OH-terminated Cu$_2$O(100) (5.6 bridging groups per nm², a model for native Cu oxide) relative to methyl-terminated amorphous SiO$_2$ (2.8 Si-CH$_3$ and 1.4 OH per nm², a model for SiOCH), initial uptake of bis(ethylcyclopentadienyl)ruthenium after the inhibitor aniline (100 Pa; a full layer wherever it stays), partial pressure of the precursor: 10 Pa | transition-state theory on rev-vdW-DF2//r2SCAN+rVV10 (no better than guessing on published processes) (remark: this method missed its lab check on sticking probabilities; first steps on ideal surfaces, not a film's selectivity; one patch of a glass that a learned potential made; the slab may have a lower form; this approach missed its lab check on selectivity; uptake on SiOCH is rough; uptake on oxidised Cu is rough) | log10 of the uptake rate ratio, surface-oxidized Cu versus SiOCH, 250 °C -13.8 | log10 of the uptake rate ratio, surface-oxidized Cu versus SiOCH, 350 °C -12.1